Computed values

r2SCAN with a full core hole gives an O atom (neighbours Zn at 1.94 Å (which has 3 O), Zn at 2.06 Å (3 O), In at 2.20 Å (5 O), In at 2.21 Å (5 O); 2.78 Å from the defect) at an O vacancy (charge +2; the missing O was bonded to 1 In and 3 Zn; nearest metals In at 2.0 Å, Zn at 2.0 Å, Zn at 2.3 Å, Zn at 3.1 Å and Zn at 3.2 Å) in a-InGaZnO₄ (low density, 4.75 g/cc) (1 eV broadening, energy scale calibrated to ZnO's measured peak) (remark: not checked against measurements; a learned potential made the glass) a peak cross-section of the O K-edge absorption (1st of 3 peaks) of 1.09 Mb, a peak cross-section of the O K-edge absorption (2nd of 3 peaks) of 0.88 Mb and a peak cross-section of the O K-edge absorption (3rd of 3 peaks) of 0.41 Mb.